Simulation summary

| compound | symmetry | functional | directionally averaged hole effective mass (harmonic mean) [mₑ] | highest zone-center phonon frequency of the computed cell [1/cm] | mixing energy relative to GaSe and InSe in the C2/m structure [meV/atom] |
|---|---|---|---|---|---|
| In2GaSe3 | C2/m | r2SCAN+D3(BJ) | 0.439 | 267.1 | 5.395 |